Computed values

According to r2SCAN+rVV10, the etch step (*Ge)2(*GeH)GeBr + Br2(g) → (*Ge)2GeBr2 + *GeHBr (Br2 breaking the Ge-Ge dimer bond) on Ge(100)-(2×1), with one H on each dimer atom (1.28 nm² cell) has a length of the shorter of the two Ge-Br bonds formed, in the product of 2.33 Å and an equilibrium length of the longer new Ge-Br bond in the product of 2.34 Å.